With ωB97X-D3(BJ), we obtain for the gas-phase insertion IrH(PF3)4 + SiH2 → Ir(SiH3)(PF3)4 a r(Ir···H) in the product (cleaved bond) of 3.30 Å, a Mayer bond order of the broken Ir-H bond in the product of 0.00, a r_Ir–Si (new bond, product geometry) of 2.45 Å, an Ir–Si Mayer bond order in the product (new bond) of 0.69, a r_Si–H (new bond, product geometry) of 1.49 Å and a Si–H Mayer bond order in the product (new bond) of 0.94.
Calculations on the gas-phase ligand exchange Ir(acac)(cod) + SiH(CH3)3 → IrH(cod) + Si(CH3)3(OC(CH3)(CHC(CH3)(O))) (acac: acetylacetonate, cod: 1,5-cyclooctadiene) with ωB97X-D3(BJ) yield a new Ir–H bond length in the first product of 1.64 Å, an Ir–H Mayer bond order in the first product (new bond) of 0.91, a Hirshfeld partial charge on the Ir atom of the first product of 0.16 e, a Si-O distance (new bond, second product) of 1.68 Å, a Si-O Mayer BO (bond formed, product 2) of 1.01 and a Hirshfeld partial charge q(Si) in the second product of 0.45 e.